Relaxed structures from a DFT study of Ti on Ge's site at the 90° Shockley partial in Ge (Fd-3m)

They can include metastable forms and reference structures, such as a clean host or a free molecule. Learned potentials proposed many of the starting structures, and made any amorphous part.

The defect in the dipole's cell (Ge575Ti), relaxed in r2SCAN:
576
Lattice="19.6666 -19.7399 -0.006 21.9507 19.7399 -0.0039 0 0 16.0607" pbc="T T T"
Ge 17.193 -13.551 0.038
Ge 24.106 -13.557 0.041
Ge 19.503 -12.731 0.033
Ge 26.373 -12.688 0.034
Ge 12.46 -10.272 0.027
Ge 19.467 -10.27 -0.005
Ge 14.799 -9.441 -0.005
Ge 7.797 -6.939 0.05
Ge 10.13 -6.035 0.047
Ge 32.103 3.542 0.037
Ge 32.087 6.062 0.028
Ge 34.418 6.965 0.036
Ge 27.418 9.453 0.001
Ge 22.745 10.283 -0.003
Ge 29.754 10.298 0.025
Ge 15.829 12.708 0.03
Ge 22.707 12.746 0.033
Ge 18.1 13.569 0.031
Ge 25.019 13.568 0.044
Ge 21.935 -16.854 0.092
Ge 17.3 -16.012 0.072
Ge 10.117 -3.513 0.07
Ge 33.222 -3.07 0.055
Ge 5.27 -2.867 0.109
Ge 39.645 -0.409 0.149
Ge 36.948 2.889 0.075
Ge 9.04 3.029 0.117
Ge 4.538 3.729 0.099
Ge 17.998 16.02 0.079
Ge 24.914 16.03 0.085
Ge 20.268 16.865 0.085
Ge 2.577 0.424 0.188
Ge 37.305 0.428 0.185
Ge 32.919 -0.675 0.348
Ge 4.933 -0.408 0.261
Ge 9.482 0.651 0.549
Ge 30.675 -0.566 1.332
Ge 11.86 0.668 1.497
Ge 16.457 -0.412 1.774
Ge 18.821 0.416 1.843
Ge 29.774 -10.224 1.945
Ge 32.074 -7.07 1.948
Ge 27.537 -6.162 1.932
Ge 20.788 -3.697 1.917
Ge 27.603 -3.716 1.905
Ge 13.732 -3.624 1.902
Ge 16.136 -2.86 1.901
Ge 23.126 -2.859 1.918
Ge 29.897 -2.903 1.917
Ge 23.503 -0.416 1.89
Ge 25.931 0.375 1.906
Ge 26.133 2.845 1.934
Ge 19.109 2.868 1.899
Ge 12.307 3.049 1.869
Ge 28.535 3.61 1.943
Ge 21.445 3.707 1.916
Ge 14.62 3.757 1.885
Ge 14.678 6.197 1.927
Ge 16.979 7.002 1.948
Ge 10.121 7.102 1.943
Ge 20.664 -13.559 2.049
Ge 16.006 -12.733 2.04
Ge 22.958 -12.729 2.043
Ge 15.978 -10.261 2.007
Ge 22.92 -10.272 2
Ge 11.293 -9.412 2.036
Ge 18.306 -9.447 1.997
Ge 25.212 -9.427 1.99
Ge 18.34 -6.982 1.958
Ge 25.236 -6.978 1.954
Ge 11.305 -6.904 2.041
Ge 20.671 -6.159 1.953
Ge 34.348 -6.231 2.041
Ge 13.665 -6.108 1.959
Ge 28.569 6.109 1.968
Ge 21.549 6.17 1.951
Ge 30.918 6.935 2.027
Ge 23.881 6.992 1.963
Ge 16.996 9.448 1.986
Ge 30.923 9.442 2.03
Ge 23.91 9.46 1.998
Ge 12.426 10.251 1.951
Ge 19.288 10.287 1.996
Ge 26.239 10.279 2.01
Ge 19.246 12.743 2.036
Ge 26.211 12.754 2.046
Ge 21.54 13.572 2.046
Ge 18.478 -16.845 2.094
Ge 20.77 -16.017 2.092
Ge 13.684 -13.569 2.051
Ge 6.585 -6.143 2.064
Ge 34.279 -3.798 2.104
Ge 6.504 -3.668 2.103
Ge 36.513 -2.882 2.088
Ge 8.823 -2.766 2.118
Ge 33.408 2.798 2.062
Ge 5.687 2.896 2.117
Ge 35.717 3.698 2.068
Ge 7.91 3.824 2.113
Ge 7.85 6.256 2.052
Ge 21.431 16.029 2.088
Ge 23.723 16.859 2.1
Ge 1.462 -0.417 2.19
Ge 36.223 -0.42 2.213
Ge 40.728 0.429 2.171
Ge 6.045 0.444 2.294
Ge 33.876 0.355 2.328
Ge 8.426 -0.324 2.486
Ti 29.768 0.232 3.519
Ge 12.933 -0.309 3.579
Ge 15.333 0.427 3.755
Ge 28.618 -7.028 3.943
Ge 30.923 -6.298 3.943
Ge 30.914 -3.888 3.926
Ge 17.288 -3.693 3.914
Ge 24.22 -3.704 3.932
Ge 19.649 -2.871 3.917
Ge 26.533 -2.878 3.923
Ge 12.56 -2.758 3.901
Ge 27.159 -0.488 3.942
Ge 19.946 -0.418 3.852
Ge 22.307 0.423 3.86
Ge 15.674 2.873 3.883
Ge 22.584 2.879 3.917
Ge 17.994 3.699 3.908
Ge 24.948 3.697 3.922
Ge 11.258 3.934 3.901
Ge 18.094 6.158 3.949
Ge 11.262 6.335 3.939
Ge 13.576 7.04 3.937
Ge 26.371 -12.692 4.048
Ge 12.469 -10.257 4.043
Ge 19.462 -10.276 4.01
Ge 26.335 -10.259 4.002
Ge 21.772 -9.451 4.003
Ge 14.805 -9.433 4.01
Ge 28.625 -9.446 3.954
Ge 14.831 -6.952 3.972
Ge 21.803 -6.991 3.966
Ge 17.184 -6.158 3.96
Ge 24.114 -6.159 3.961
Ge 29.758 2.765 3.957
Ge 32.139 3.604 4.045
Ge 32.113 6.101 4.039
Ge 25.04 6.165 3.963
Ge 20.405 6.995 3.961
Ge 27.394 6.967 3.972
Ge 13.574 9.46 3.956
Ge 20.433 9.456 3.998
Ge 27.419 9.454 4.011
Ge 15.864 10.272 3.998
Ge 22.745 10.282 4.009
Ge 29.757 10.294 4.041
Ge 15.826 12.707 4.042
Ge 22.708 12.745 4.047
Ge 18.094 13.573 4.047
Ge 21.935 -16.856 4.108
Ge 17.283 -16.018 4.093
Ge 17.184 -13.556 4.055
Ge 24.104 -13.561 4.057
Ge 19.496 -12.737 4.05
Ge 7.799 -6.942 4.066
Ge 10.132 -6.037 4.062
Ge 10.119 -3.514 4.085
Ge 5.271 -2.868 4.124
Ge 33.093 -2.898 4.067
Ge 36.925 2.883 4.098
Ge 9.04 3.029 4.133
Ge 4.538 3.727 4.114
Ge 34.434 6.988 4.05
Ge 25.02 13.568 4.057
Ge 17.99 16.027 4.093
Ge 24.915 16.03 4.099
Ge 20.262 16.866 4.103
Ge 32.398 -0.498 4.165
Ge 39.611 -0.413 4.189
Ge 2.577 0.422 4.205
Ge 37.251 0.421 4.239
Ge 4.934 -0.408 4.277
Ge 9.488 0.651 4.565
Ge 11.865 0.669 5.511
Ge 29.76 -0.756 5.727
Ge 16.456 -0.411 5.787
Ge 25.776 0.396 5.802
Ge 32.074 -7.082 5.949
Ge 27.527 -3.824 5.937
Ge 20.773 -3.702 5.931
Ge 13.732 -3.624 5.917
Ge 16.136 -2.86 5.915
Ge 23.104 -2.863 5.928
Ge 23.41 -0.411 5.866
Ge 18.82 0.415 5.852
Ge 19.107 2.867 5.912
Ge 26.098 2.853 5.918
Ge 12.309 3.05 5.883
Ge 28.499 3.648 5.909
Ge 21.442 3.706 5.924
Ge 14.623 3.757 5.898
Ge 14.679 6.196 5.939
Ge 15.969 -10.271 6.023
Ge 22.906 -10.29 6.017
Ge 29.772 -10.225 5.959
Ge 18.299 -9.455 6.013
Ge 25.195 -9.458 6.009
Ge 18.333 -6.989 5.974
Ge 25.2 -7.021 5.976
Ge 20.662 -6.165 5.968
Ge 27.5 -6.246 5.962
Ge 34.328 -6.198 6.023
Ge 13.665 -6.109 5.975
Ge 29.845 -3.152 5.978
Ge 28.554 6.131 5.98
Ge 21.548 6.169 5.963
Ge 30.915 6.928 6.042
Ge 16.98 7.001 5.961
Ge 23.88 6.994 5.972
Ge 10.12 7.101 5.958
Ge 16.997 9.447 5.997
Ge 23.909 9.46 6.011
Ge 12.427 10.242 5.962
Ge 19.288 10.288 6.009
Ge 26.239 10.28 6.021
Ge 19.246 12.744 6.047
Ge 18.474 -16.849 6.107
Ge 20.766 -16.022 6.106
Ge 13.665 -13.584 6.068
Ge 20.657 -13.568 6.064
Ge 15.992 -12.746 6.058
Ge 22.95 -12.742 6.058
Ge 11.292 -9.414 6.053
Ge 11.305 -6.905 6.058
Ge 6.586 -6.143 6.078
Ge 6.505 -3.668 6.117
Ge 34.246 -3.75 6.055
Ge 36.489 -2.873 6.091
Ge 8.825 -2.766 6.132
Ge 33.357 2.787 6.085
Ge 5.688 2.896 6.132
Ge 35.685 3.677 6.093
Ge 7.91 3.824 6.129
Ge 7.85 6.255 6.068
Ge 30.923 9.437 6.05
Ge 26.212 12.754 6.058
Ge 21.54 13.571 6.059
Ge 21.43 16.028 6.1
Ge 23.722 16.857 6.114
Ge 1.462 -0.419 6.205
Ge 36.005 -0.437 6.199
Ge 33.533 0.299 6.244
Ge 40.728 0.427 6.185
Ge 6.048 0.444 6.308
Ge 8.43 -0.324 6.5
Ge 12.934 -0.308 7.594
Ge 29.083 0.333 7.8
Ge 15.335 0.429 7.771
Ge 17.281 -3.697 7.931
Ge 24.19 -3.707 7.947
Ge 19.641 -2.874 7.934
Ge 26.502 -2.892 7.932
Ge 12.561 -2.757 7.916
Ge 19.931 -0.419 7.871
Ge 26.734 -0.433 7.868
Ge 22.285 0.427 7.878
Ge 29.618 2.775 7.929
Ge 15.674 2.875 7.899
Ge 22.575 2.881 7.93
Ge 17.994 3.697 7.922
Ge 24.938 3.7 7.928
Ge 11.261 3.933 7.916
Ge 19.456 -10.281 8.027
Ge 26.334 -10.267 8.021
Ge 21.766 -9.456 8.019
Ge 28.626 -9.464 7.978
Ge 14.793 -9.447 8.026
Ge 28.623 -7.05 7.971
Ge 14.823 -6.962 7.987
Ge 21.791 -6.997 7.984
Ge 30.94 -6.358 7.965
Ge 17.177 -6.164 7.976
Ge 24.098 -6.163 7.978
Ge 30.95 -3.964 7.988
Ge 18.095 6.156 7.962
Ge 25.036 6.17 7.975
Ge 11.263 6.335 7.954
Ge 13.578 7.038 7.952
Ge 20.406 6.994 7.974
Ge 27.386 6.981 7.988
Ge 13.576 9.458 7.97
Ge 20.433 9.455 8.01
Ge 27.415 9.464 8.027
Ge 15.86 10.284 8
Ge 22.745 10.282 8.022
Ge 15.816 12.726 8.031
Ge 21.934 -16.858 8.121
Ge 17.278 -16.024 8.104
Ge 17.179 -13.562 8.07
Ge 24.102 -13.564 8.072
Ge 19.491 -12.742 8.065
Ge 26.37 -12.699 8.066
Ge 12.453 -10.28 8.059
Ge 7.799 -6.94 8.081
Ge 10.131 -6.035 8.078
Ge 10.12 -3.513 8.101
Ge 33.149 -2.998 8.112
Ge 5.273 -2.869 8.137
Ge 36.918 2.878 8.105
Ge 9.043 3.029 8.148
Ge 32.075 3.519 8.074
Ge 4.537 3.724 8.129
Ge 32.07 6.047 8.065
Ge 34.404 6.953 8.068
Ge 29.755 10.297 8.057
Ge 22.709 12.745 8.06
Ge 18.09 13.576 8.055
Ge 25.021 13.567 8.07
Ge 17.982 16.03 8.096
Ge 24.917 16.028 8.112
Ge 20.254 16.867 8.107
Ge 39.561 -0.415 8.166
Ge 2.582 0.422 8.215
Ge 37.172 0.407 8.19
Ge 4.937 -0.409 8.29
Ge 32.646 -0.616 8.461
Ge 9.49 0.65 8.581
Ge 11.868 0.669 9.528
Ge 30.335 -0.679 9.575
Ge 16.453 -0.412 9.806
Ge 27.569 -3.762 9.939
Ge 13.73 -3.626 9.933
Ge 29.879 -3.055 9.941
Ge 16.133 -2.861 9.932
Ge 23.35 -0.409 9.908
Ge 18.815 0.416 9.875
Ge 25.684 0.431 9.891
Ge 19.105 2.869 9.929
Ge 26.063 2.876 9.947
Ge 12.31 3.05 9.899
Ge 21.44 3.708 9.943
Ge 28.464 3.655 9.944
Ge 14.624 3.757 9.916
Ge 15.969 -10.271 10.038
Ge 22.913 -10.282 10.031
Ge 29.776 -10.235 9.981
Ge 18.298 -9.455 10.029
Ge 25.203 -9.443 10.023
Ge 32.089 -7.105 9.981
Ge 18.328 -6.99 9.99
Ge 25.22 -6.999 9.987
Ge 20.656 -6.166 9.986
Ge 27.52 -6.2 9.968
Ge 13.662 -6.111 9.99
Ge 20.763 -3.704 9.951
Ge 23.091 -2.864 9.951
Ge 28.54 6.137 9.995
Ge 14.679 6.198 9.957
Ge 21.546 6.171 9.979
Ge 16.981 7.001 9.971
Ge 23.877 6.995 9.988
Ge 10.122 7.093 9.977
Ge 16.996 9.448 10.002
Ge 23.908 9.462 10.026
Ge 12.434 10.224 9.985
Ge 19.289 10.286 10.021
Ge 26.235 10.285 10.038
Ge 18.473 -16.849 10.117
Ge 20.766 -16.021 10.119
Ge 13.669 -13.582 10.084
Ge 20.66 -13.565 10.078
Ge 15.994 -12.743 10.072
Ge 22.953 -12.737 10.073
Ge 11.288 -9.417 10.068
Ge 11.303 -6.907 10.073
Ge 34.353 -6.24 10.052
Ge 6.585 -6.142 10.094
Ge 34.291 -3.808 10.099
Ge 6.505 -3.668 10.132
Ge 36.514 -2.883 10.116
Ge 8.825 -2.766 10.148
Ge 33.379 2.786 10.111
Ge 5.688 2.894 10.146
Ge 35.699 3.683 10.105
Ge 7.911 3.821 10.144
Ge 7.851 6.251 10.085
Ge 30.903 6.926 10.061
Ge 30.919 9.437 10.065
Ge 19.245 12.743 10.056
Ge 26.21 12.757 10.074
Ge 21.54 13.57 10.07
Ge 21.429 16.028 10.107
Ge 23.721 16.856 10.123
Ge 1.448 -0.421 10.2
Ge 40.707 0.424 10.167
Ge 36.135 -0.432 10.262
Ge 6.049 0.443 10.322
Ge 33.751 0.334 10.398
Ge 8.43 -0.324 10.515
Ge 12.936 -0.309 11.613
Ge 29.269 0.336 11.617
Ge 26.877 -0.418 11.825
Ge 15.339 0.428 11.793
Ge 17.279 -3.697 11.948
Ge 26.533 -2.865 11.937
Ge 12.561 -2.758 11.932
Ge 19.92 -0.418 11.902
Ge 22.265 0.432 11.924
Ge 29.651 2.784 11.929
Ge 15.677 2.875 11.916
Ge 17.996 3.7 11.942
Ge 11.26 3.931 11.934
Ge 19.463 -10.274 12.041
Ge 26.338 -10.261 12.034
Ge 28.627 -9.45 11.988
Ge 14.795 -9.445 12.042
Ge 21.773 -9.447 12.033
Ge 14.823 -6.961 12.003
Ge 21.803 -6.987 11.997
Ge 28.627 -7.033 11.977
Ge 30.942 -6.332 11.972
Ge 17.176 -6.163 11.993
Ge 24.113 -6.15 11.99
Ge 30.953 -3.932 11.957
Ge 24.215 -3.69 11.956
Ge 19.637 -2.873 11.954
Ge 22.565 2.885 11.954
Ge 24.923 3.712 11.962
Ge 18.094 6.161 11.979
Ge 25.029 6.178 11.997
Ge 11.264 6.331 11.973
Ge 13.578 7.036 11.973
Ge 20.407 6.993 11.993
Ge 27.38 6.985 12.006
Ge 13.578 9.455 11.997
Ge 20.433 9.455 12.027
Ge 27.412 9.466 12.043
Ge 15.871 10.26 12.019
Ge 22.745 10.279 12.041
Ge 21.934 -16.857 12.133
Ge 17.291 -16.015 12.119
Ge 17.187 -13.554 12.084
Ge 24.104 -13.561 12.086
Ge 19.499 -12.735 12.079
Ge 26.371 -12.694 12.08
Ge 12.455 -10.276 12.074
Ge 7.798 -6.939 12.096
Ge 10.13 -6.036 12.093
Ge 10.119 -3.513 12.117
Ge 33.174 -3.024 12.125
Ge 36.936 2.884 12.123
Ge 32.094 3.536 12.087
Ge 4.538 3.726 12.142
Ge 32.078 6.058 12.078
Ge 34.411 6.96 12.083
Ge 29.752 10.297 12.072
Ge 15.839 12.69 12.053
Ge 22.706 12.743 12.075
Ge 18.103 13.567 12.073
Ge 25.018 13.567 12.088
Ge 18.006 16.02 12.115
Ge 24.912 16.029 12.127
Ge 20.273 16.865 12.125
Ge 5.269 -2.868 12.151
Ge 39.63 -0.412 12.194
Ge 2.571 0.421 12.218
Ge 37.283 0.424 12.23
Ge 9.041 3.028 12.165
Ge 4.929 -0.409 12.298
Ge 32.719 -0.641 12.487
Ge 9.487 0.65 12.596
Ge 30.365 -0.654 13.507
Ge 11.864 0.667 13.543
Ge 16.458 -0.412 13.832
Ge 27.598 -3.742 13.945
Ge 13.73 -3.625 13.95
Ge 29.911 -3.026 13.935
Ge 23.425 -0.405 13.909
Ge 18.823 0.416 13.909
Ge 25.793 0.427 13.871
Ge 12.31 3.048 13.916
Ge 28.487 3.654 13.949
Ge 14.623 3.756 13.932
Ge 22.919 -10.275 14.045
Ge 29.775 -10.225 13.994
Ge 18.304 -9.45 14.043
Ge 25.21 -9.433 14.036
Ge 32.081 -7.076 13.998
Ge 18.336 -6.985 14.004
Ge 25.231 -6.987 14
Ge 20.666 -6.16 13.999
Ge 27.531 -6.182 13.979
Ge 13.663 -6.109 14.006
Ge 20.778 -3.698 13.962
Ge 16.134 -2.86 13.95
Ge 23.112 -2.856 13.96
Ge 19.107 2.87 13.952
Ge 26.09 2.878 13.956
Ge 21.443 3.706 13.972
Ge 28.55 6.135 14.003
Ge 14.68 6.196 13.975
Ge 21.548 6.169 14.001
Ge 16.98 7.002 13.994
Ge 23.88 6.989 14.017
Ge 10.12 7.1 13.991
Ge 16.998 9.448 14.03
Ge 23.908 9.458 14.048
Ge 12.428 10.246 14.002
Ge 19.291 10.285 14.04
Ge 18.485 -16.844 14.133
Ge 20.775 -16.016 14.133
Ge 13.678 -13.574 14.097
Ge 20.666 -13.559 14.093
Ge 16.003 -12.737 14.086
Ge 22.958 -12.73 14.087
Ge 15.975 -10.265 14.053
Ge 11.29 -9.414 14.083
Ge 11.304 -6.905 14.088
Ge 34.366 -6.268 14.061
Ge 6.583 -6.141 14.109
Ge 34.322 -3.848 14.099
Ge 6.501 -3.667 14.147
Ge 36.531 -2.89 14.125
Ge 33.396 2.796 14.123
Ge 35.713 3.692 14.12
Ge 7.85 6.255 14.099
Ge 30.909 6.932 14.075
Ge 30.921 9.44 14.079
Ge 26.237 10.28 14.059
Ge 19.249 12.74 14.078
Ge 26.208 12.754 14.092
Ge 21.542 13.57 14.089
Ge 21.433 16.027 14.13
Ge 23.724 16.857 14.144
Ge 8.822 -2.766 14.162
Ge 1.473 -0.418 14.226
Ge 40.748 0.432 14.197
Ge 5.685 2.896 14.162
Ge 7.908 3.823 14.159
Ge 36.202 -0.431 14.258
Ge 6.039 0.443 14.335
Ge 33.846 0.352 14.368
Ge 8.423 -0.324 14.529
Ge 12.93 -0.309 15.627
Ge 29.335 0.335 15.582
Ge 15.329 0.428 15.806
Ge 26.549 -2.858 15.944
Ge 12.558 -2.758 15.947
Ge 19.97 -0.419 15.921
Ge 26.94 -0.417 15.851
Ge 22.347 0.42 15.943
Ge 29.666 2.786 15.939
Ge 15.673 2.873 15.932
Ge 11.259 3.933 15.947
Ge 26.341 -10.253 16.048
Ge 21.778 -9.443 16.047
Ge 28.63 -9.438 16.003
Ge 14.828 -6.957 16.017
Ge 21.81 -6.983 16.011
Ge 28.633 -7.017 15.991
Ge 30.938 -6.283 15.995
Ge 17.183 -6.16 16.007
Ge 24.12 -6.143 16.003
Ge 30.952 -3.867 15.992
Ge 17.289 -3.694 15.963
Ge 24.229 -3.684 15.968
Ge 19.652 -2.87 15.968
Ge 22.593 2.878 15.975
Ge 17.992 3.7 15.959
Ge 24.96 3.683 15.992
Ge 18.093 6.16 15.997
Ge 25.044 6.158 16.02
Ge 11.262 6.334 15.985
Ge 13.576 7.041 15.986
Ge 20.405 6.996 16.01
Ge 27.396 6.963 16.028
Ge 13.576 9.462 16.008
Ge 20.433 9.457 16.045
Ge 15.866 10.273 16.045
